Compound  Space group  Case  Functional  Remark  ¹¹B isotropic HFCC [MHz]  ¹¹B anisotropic hyperfine constant b (A∥ = a + 2b) [MHz]
h-BN  P63/mmc  C on B's site next to N on B's site, at the measured lattice, charge 0, spin 1/2, about C1 symmetry, nucleus: B with 3 N at 1.45 to 1.47 Å, 2.49 Å from the atom with the most spin  HSE  in a test radical the isotropic part was over 25% off the all-electron value  12.2  2.31